Cd1 S1 (#187) by DFT-LDA (remark: doubtful: it includes the strain energy of another functional's geometry) → E − EZB 291.7 meV atom⁻¹
wurtzite AlN (P63mc) by WC (remark: doubtful: it includes the strain energy of another functional's geometry) → E − EZB -20.67 meV atom⁻¹
4H-SiC (P63mc), started as P63mc (form 1) by DFT-LDA (remark: doubtful: it includes the strain energy of another functional's geometry) → E − EZB -1.17 meV atom⁻¹
NiAs-type AlAs (#194) by DFT-LDA (remark: doubtful: it includes the strain energy of another functional's geometry) → E − EZB 183.1 meV atom⁻¹
Ga1 P1 (#166) by DFT-LDA (remark: doubtful: it includes the strain energy of another functional's geometry) → E − EZB 126.8 meV atom⁻¹
MgTe (Fm-3m), started as P3221 by r2SCAN+D3(BJ) (remark: doubtful: it includes the strain energy of another functional's geometry) → E − EZB 32.76 meV atom⁻¹
ZnSe (P63/mmc) by r2SCAN+D3(BJ) (remark: doubtful: it includes the strain energy of another functional's geometry) → E − EZB 304.9 meV atom⁻¹
w-BAs by DFT (PBE) → E − EZB 9.63 meV atom⁻¹
BP (P63/mmc) by PBE+D3(BJ) → E − EZB 478.6 meV atom⁻¹
Te1 Zn1 (#194) by r2SCAN meta-GGA (remark: doubtful: it includes the strain energy of another functional's geometry) → E − EZB 359.2 meV atom⁻¹
BCT-ZnO by DFT-LDA (remark: doubtful: it includes the strain energy of another functional's geometry) → E − EZB 30.38 meV atom⁻¹